Computed values

Crystal & Space group & Case & Functional & Remark & Result \\
\hline
layer of atomic F on the Mo(110) surface & - & fluorine coverage 5.3 nm⁻² & r2SCAN+rVV10 on rescaled rev-vdW-DF2 geometries & the same calculation in rev-vdW-DF2 missed its lab check on pure metals & mean adsorption energy per F atom (F taken from gaseous HF minus ½ H2, negative if exothermic) -1.60 eV \\
amorphous SiO2 with 4.1 Si-CH3 per nm² & - & C atom (in a molecule with no bond to the surface; bonded to H, C and 2 Co) of intact adsorbed dicobalt hexacarbonyl tert-butylacetylene, coverage 0.69 per nm² & r2SCAN+rVV10 & one small patch, and a learned potential made the glass & carbon–hydrogen bond length 1.08 Å; C–C bond length 1.34 Å; shortest C–Co bond 1.94 Å; maximum bond distance r_max(C–Co) 1.95 Å; height above the topmost non-hydrogen atom of the adsorbate-free surface 1.2 Å \\
gaseous NiCp & - & name: (cyclopentadienyl)nickel & B2GP-PLYP-D3(BJ)//ωB97X-D3(BJ) & not checked against measurements; a ground state's spin is unsure & adiabatic EA 0.70 eV; anion vertical detachment energy 0.84 eV \\
copper & No. 225 & free-standing (111) slab, 0.62 nm thick,, 3 atomic layers thick, top surface covered by an ordered chlorine overlayer at 9 atoms nm⁻², T = 300 K, current ∥ [10-1], from atomic-sphere projections & r²SCAN & the adsorbed atoms are so close that they probably repel and overlap & G_ads/G_total (ballistic, adsorbed Cl) 17.0 %; ballistic conductance projected onto layer 1 from the top, normalized to the total 25.7 %; ballistic conductance projected onto layer 2 from the top, normalized to the total 27.4 %; ballistic conductance projected onto layer 3 from the top, normalized to the total 29.9 % \\
one adsorbed Ti atom on the bare (10-10) surface of AlN & - & - & transition-state theory on r2SCAN+rVV10 & this method missed its lab check on barriers; the adatom is metastable, as it's lower once it enters or rearranges the surface; assumes that the spin changes freely along the path & surface-diffusion hop rate per path, lowest-barrier direction, 25 °C 0.58 s⁻¹; surface-diffusion hop rate per path, lowest-barrier direction, 100 °C 260 s⁻¹; surface-diffusion hop rate per path, lowest-barrier direction, 250 °C 270000 s⁻¹; surface-diffusion hop rate per path, lowest-barrier direction, 400 °C 1.3e+07 s⁻¹ \\
MnP-type NiSi(010) capped with a thin melt-quenched SiC layer & - & layer coverage 44 nm⁻², mean over 2 configurations, surface supercell area 114 Å² & r2SCAN + Boltzmann transport & this method missed its lab check on pure metals; a learned potential made the layer & complement of the specularity parameter, 1 - p (0 for specular scattering) 0.919; current-direction-averaged slope of film resistivity versus inverse thickness per surface, thick-film limit 19.94 μΩ cm nm; thickness-normalised excess resistivity Δρ·d for one surface of a thick film, current in the [100] direction 16.18 μΩ cm nm; thickness-normalised excess resistivity Δρ·d for one surface of a thick film, current in the [001] direction 23.70 μΩ cm nm \\
AlN in the NaCl (B1) structure containing 12.5% calcium and 12.5% hafnium on the metal sites & - & fully relaxed Al36Ca6Hf6N48 supercell, one special quasi-random structure & r²SCAN & the same calculation in r2SCAN+rVV10 missed its lab check & ΔE vs. wurtzite (B4) 285.8 meV per formula unit \\
dmap adsorbed on Ni(111) & - & dmap: 1-dimethylamino-2-propoxide & optB88-vdW//rev-vdW-DF2 & the same calculation in rev-vdW-DF2 missed its lab check & ΔE_form (ref. CH4(g), H2O(g), NH3(g), H2(g)) 2.92 eV \\
Ni(Me-amd)2 adsorbed on Al/Ni-terminated NiAl(110) & - & Me-amd: N,N'-dimethylacetamidinate & optB88-vdW//rev-vdW-DF2 & the same calculation in rev-vdW-DF2 missed its lab check & E_ads (negative if bound) -3.51 eV; ΔE_form (ref. Ni(s), CH4(g), NH3(g), H2(g)) 6.70 eV \\
the gas-phase dissociative ionization e⁻ + ScCl3(C2H4) → ScCl2(C2H4)⁺ + Cl + 2 e⁻ & - & - & CCSD(T)//ωB97X-D3(BJ) & not checked against measurements & thermodynamic threshold energy at 0 K 11.71 eV \\
gas-phase oxidative addition of N2H4 to RhCl(PF3) to form Rh(NH2)2Cl(PF3) & - & - & r2SCAN-D4//ωB97X-D3(BJ) & the same calculation in ωB97M-V missed its lab check on activation energies & TS enthalpy relative to isolated reactants (triplet surface, T = 298 K) -4.7 kJ mol⁻¹ \\
a-Si3N4 with 4.3 NH2 sites and 4.3 NH sites per nm² of surface & - & surface Si atom (bonded to H and 3 N; 2.2 Å below the adsorbate-free surface's top heavy atom) beside reacted SiHMe3 (split into C3H9Si (on N) and H (on Si)), at a coverage of 0.86/nm² & PBEsol ΔSCF on r2SCAN+rVV10 geometries & its lab check passed, but had no case like this; one small patch, and a learned potential made the glass; the surface is metastable, as it has a lower form; other products may be lower & Si 2p3/2 binding energy (referenced to the vacuum level of the adsorbate-free surface, calibrated to one measured line) 104.60 eV; ΔEB(Si 2p3/2) relative to the substrate line -0.51 eV \\